monoclinic HfO2 (P21/c), Sc on Hf's site next to Ti on Hf's site by HSE (remark: the host may rearrange around Sc_Hf(+1)) -> binding energy (positive if they attract) (Sc_Hf(+1) + Ti_Hf(+1) → Sc_Hf–Ti_Hf(+2)) 0.03 eV